Calculated properties

When Hf4N3 (space group R-3m) is calculated with DFT (r2SCAN), the ρ is 13.58 g cm⁻³, the energy relative to competing phases is 6 meV/atom, the cohesive energy is 7.44 eV/atom and the electronic density of states at the Fermi level N(E_F) is 0.30 per eV per atom.

When the (1 0 0) surface plane of niobium triselenide (space group P21/m) is calculated with r2SCAN+rVV10, the specific surface energy is 0.33 J m⁻².

We ran r2SCAN+D4 on intermetallic IrBi2 (space group P-1) and found that its enthalpy of formation is -0.02 eV/atom.

When Mn2GeS4 (space group Pnma) is calculated with DFT (r2SCAN), the elastic shear modulus is 30 GPa and the Young modulus is 77 GPa.

We ran DD-r2SCANH on Si2CN4 (space group Aea2) and found that its offset of the lowest direct gap above the band gap computed with DD-r²SCANH is 0.06 eV.

When ditin trioxide (space group P21/c) is calculated with vdW-DF3-opt2, the energy of exfoliation is 20.7 meV/Å^2.

We ran DFT (r2SCAN) on the (2 1 1) surface plane of magnesium gallium aluminum telluride MgGaAlTe4 (space group I-4) and found that its specific surface energy is 0.42 J m⁻².

We ran BSE on r2SCAN on La2Ce2O7 (space group Fd-3m) and found that its O K-edge XLD is 0.00 Mb and its redshift of the first oxygen K-edge peak from the conduction band onset by the Bethe-Salpeter equation is 0.9 eV.